Computed values

DFT-PBEsol predicts that Ga1 N4 Sc1 Y2 in R-3m, no. 166 has a hole mass (harmonic mean over directions) of 0.554 m_e, a shear modulus (Hill average) of 85.94 GPa, a Young's modulus (Hill average) of 223.5 GPa, an elastic constant C11 of 332.8 GPa and an elastic constant C12 of 132.3 GPa.
PBE+D2 gives wurtzite BN ((11-20)-plane biaxial strain: -1.6%) a hole mass (harmonic mean over directions) of 0.699 m_e.